DFT results

crystal	system	method	remark	result
otherwise H-terminated Si(110)	reaction SiH4(g) → SiH3* + H* (dissociative adsorption) at two bonded surface atoms (bare Si and bare Si), surface supercell of 1.25 nm²	HSE06-D3(BJ)//r2SCAN+rVV10 with a ωB97M-V cluster correction	r2SCAN+rVV10 missed its lab check on barriers	activation barrier (from the adsorbed state) 0.48 eV; transition-state energy (relative to the separated reactants) 0.08 eV; reverse barrier 2.43 eV; overall barrier (largest rise from any state to a later one) 0.48 eV
α-quartz SiO2(0001) with 9.7 geminal silanols per nm²	reaction O-H* + SiMe3(NMe2) → O-SiMe3* + HNMe2 (first ligand exchange), surface supercell of 1.44 nm²	r2SCAN+rVV10	this method missed its lab check on barriers	activation barrier (from the adsorbed state) 0.40 eV; transition-state energy (relative to the separated reactants) -0.39 eV; reverse barrier (from the adsorbed products) 0.81 eV; overall barrier (largest rise from any state to a later one, desorption included) 0.40 eV